Simulation summary

[SevenNet-l3i5 (machine-learned potential)] tetragonal Cu2Sn4CdCaO8 (I4mm) (remark: doubtful: it includes the strain energy of another functional's geometry): energy of mixing from CaSn2CuO4 and CdSn2CuO4 in the P4mm structure = -1.717 meV/atom